| crystal | symmetry | system | functional | result |
|---|---|---|---|---|
| orthorhombic Ag2SO4 | - | -3% biaxial strain in the (100) plane | PET-OMAD-S+D3(BJ) (machine-learned potential) | energy relative to the unstrained cell 6.690 meV/atom; mean in-plane stress, positive in tension -2.578 GPa |
| PbSnAs2 | R3m | -1.6% biaxial strain in the (0001) plane | PBE+D3(BJ) | energy relative to the unstrained cell 4.480 meV/atom; mean in-plane stress, positive in tension -1.237 GPa |
| ordered Ge0.375Si0.625 | Cm | -1.5% biaxial strain in the (100) plane | Tersoff (force field) | energy relative to the unstrained cell 5.437 meV/atom; mean in-plane stress, positive in tension -2.655 GPa |
| Hf2ZrTiO8 | P2 | +1.6% uniaxial strain along [001], other dimensions held | SevenNet-l3i5 (machine-learned potential) | energy relative to the unstrained cell 2.283 meV/atom; uniaxial stress, positive in tension 3.328 GPa |
| stishovite (SiO2) | P42/mnm | +4.5% uniaxial strain along [110], other dimensions held | non-SCC DFTB (tight binding) | energy relative to the unstrained cell 29.00 meV/atom; uniaxial stress, positive in tension 25.56 GPa |
| SnSSe | Cm | +2.4% biaxial strain in the (100) plane | PET-OMAD-S+D3(BJ) (machine-learned potential) | energy relative to the unstrained cell 5.852 meV/atom; mean in-plane stress, positive in tension 1.652 GPa |
| Co2PdNiGe4 | Pm | +2% uniaxial strain along [010], other dimensions held | PET-OMat-S (machine-learned potential) | energy relative to the unstrained cell 2.594 meV/atom; uniaxial stress, positive in tension 2.880 GPa |
| InGaZnO4 | R3m | -0.5% uniaxial strain along [0001] | PBEsol | energy relative to the unstrained cell 0.185 meV/atom; uniaxial stress, positive in tension -0.877 GPa |
| ordered Cd0.75Hg0.25Te | Pm | +3% uniaxial strain along [010] | SevenNet-0 (machine-learned potential) | energy relative to the unstrained cell 2.587 meV/atom; uniaxial stress, positive in tension 0.738 GPa |
| Si2GeO6 | C2 | +1.5% biaxial strain in the (001) plane | rigid-ion Morse (force field) | energy relative to the unstrained cell 1.346 meV/atom; mean in-plane stress, positive in tension 1.051 GPa |
| CSi5 | P-6m2 | +1% biaxial strain in the (0001) plane, other dimensions held | SevenNet-0 (machine-learned potential) | energy relative to the unstrained cell 1.891 meV/atom; mean in-plane stress, positive in tension 1.816 GPa |
| ordered Sn0.75Ge0.25 | P-4m2 | -2.4% biaxial strain in the (001) plane, other dimensions held | GFN1-xTB (tight binding) | energy relative to the unstrained cell 15.71 meV/atom; mean in-plane stress, positive in tension -3.574 GPa |
| ZrGeSi4N8 | R3m | -1% biaxial strain in the (11-20) plane | GFN1-xTB (tight binding) | energy relative to the unstrained cell 2.832 meV/atom; mean in-plane stress, positive in tension -4.772 GPa |
| Ag3Cu4Al3 | P3m1 | +4.5% biaxial strain in the (0001) plane, other dimensions held | EAM (force field) | energy relative to the unstrained cell 44.14 meV/atom; mean in-plane stress, positive in tension 9.062 GPa |
| wurtzite-derived MgGeN2 | - | +3% biaxial strain in the (100) plane | optB88-vdW | energy relative to the unstrained cell 18.64 meV/atom; mean in-plane stress, positive in tension 8.058 GPa |
| InGaAl2O6 | R3 | -1.5% biaxial strain in the (0001) plane | SevenNet-0 (machine-learned potential) | energy relative to the unstrained cell 6.084 meV/atom; mean in-plane stress, positive in tension -6.544 GPa |